We ran DD-r²SCANH with spin-orbit coupling on rubidium cyanate (space group Ama2, #40) and found that its excess of the least direct gap over the band gap by DD-r2SCANH is 0.00 eV.

We ran DD-r²SCANH with spin-orbit coupling on BBaBiS$_{4}$ (space group C2/m, #12) and found that its excess of the least direct gap over the band gap by DD-r2SCANH is 0.20 eV.